Calculated properties

## CGeSi<sub>2</sub> (R3m, #160)
AM05 results
density of states within about 0.4 eV of the Fermi energy: 0.268 states/eV per atom

## CuPt-type AgPt (11-20) surface, 9.7 Å thick
DFT (PBEsol) results
WF: 4.74 eV

## BaO<sub>6</sub>PbTi<sub>2</sub> (I4mm, #107), N-on-O substitution (next to 1 Ti), substituted fraction x = 1/18
AM05 results
remark: doubtful: it includes the strain energy of another functional's geometry
ΔE<sub>sub</sub>: 4.94 eV

## RuCoAl (Cmcm), (001) surface, 8.5 Å film
DFT (PBEsol) results
WF: 4.84 eV

## ZrGeO<sub>4</sub> (zirconium germanate) (C2/m, #12), (100) surface, 11.2 Å thick
HSE06@PBE results
ionisation energy: 8.10 eV

## Ca2NBr (R-3m), (11-20) surface, 7.3 Å film
PBE+D4 results
conduction band minimum below the vacuum level: 1.83 eV

## AlIn<sub>2</sub>N<sub>6</sub>Sc<sub>3</sub> (100) surface (C2/m, #12), 4.8 Å thick
revPBE results
calculated band gap: 0.00 eV

## 1T-TiTe2 (P-3m1), sheet, 1 layer
DFT-LDA results
density of states within about 0.2 eV of the Fermi energy: 0.497 states/eV per atom

## PdPtSi<sub>2</sub> (100) surface (Pmn2<sub>1</sub>, #31), 10.6 Å thick
DFT (PBEsol) results
density of states within about 0.2 eV of the Fermi energy: 0.330 states/eV per atom

## Sn (Ia-3), (110) surface, 5.6 Å film, hydrogen-capped
vdW-DF2 results
conduction band minimum below the vacuum level: 4.10 eV

## N<sub>3</sub>NbTi<sub>2</sub> (110) surface (I4/mmm, #139), 8.6 Å thick
WC results
remark: doubtful: it includes the strain energy of another functional's geometry
surface energy per unit area: 1.40 J/m²

## Si<sub>4</sub>Ta<sub>3</sub>V (Pmm2, #25)
DFT (PBE) results
density of states within about 0.4 eV of the Fermi energy: 0.432 states/eV per atom